When Mo2Ta2CN (space group No. 164) is calculated with DFT (PBEsol), the cell volume per atom is 12.9 Å³/atom.
When BiIrSrBaO6 (space group No. 1) is calculated with rev-vdW-DF2, the theoretical bandgap is 0.00 eV.
We ran HSE06 hybrid DFT on magnesium vanadium oxide (MgV2O5) (space group No. 63) and found that its largest atomic spin magnetic moment is 0.775 μB.
When neutral interstitial Rh (Rh_i) in RhSrGe2Si (space group No. 107) (25-atom cell, from the pure elements) is calculated with HSE06 hybrid DFT (remark: doubtful: it includes the strain energy of another functional's geometry), the defect formation energy is 0.38 eV.
We ran HISS on the (1 1 0) face of intermetallic Y5RhAu4 (space group No. 123) (5.0 Å film) and found that its density of states N(E) averaged over approximately EF ± 0.2 eV is 0.690 states/eV per atom.
When a neutral Se vacancy defect (VSe) (site 4 of 7) in Cd7MgSSe7 (space group No. 156) (48-atom cell) is calculated with HSE06 hybrid DFT, the theoretical widest DOS gap near the Fermi level EF is 1.786 eV and the theoretical energy of the lowest unoccupied state relative to the highest occupied state is 1.786 eV.
When B substituting for C (next to 3 Hf and 3 Ta) in V2HfTa2C5 (space group R3m) (1 in 20) is calculated with OFR2 (remark: doubtful: it includes the strain energy of another functional's geometry), the substitution energy E_sub is 0.81 eV.
When PbScIO6 (space group No. 149) is calculated with HSE06 hybrid DFT, the theoretical widest DOS gap near the Fermi level EF is 3.329 eV and the theoretical energy of the lowest unoccupied state relative to the highest occupied state is 3.329 eV.
When intermetallic Ca6PdAu5 (space group No. 12) is calculated with HSE06 hybrid DFT, the density of states N(E) averaged over approximately EF ± 0.4 eV is 0.496 states/eV per atom.
We ran vdW-DF2 on the (0 0 1) face of MnP-type nickel monosilicide (space group No. 62) (5.5 Å film) and found that its density of states N(E) averaged over approximately EF ± 0.2 eV is 0.534 states/eV per atom.
When V substituting for Sn in Ta3Sn (space group Pm-3n) (1 in 8) is calculated with r2SCAN meta-GGA, the density of states N(E) averaged over approximately EF ± 0.4 eV is 0.886 states/eV per atom.
We ran HSE06 hybrid DFT on the (0 1 0) face of scandium sulfide (Sc5S6) (space group No. 12) (5.4 Å film) and found that its theoretical bandgap is 0.00 eV.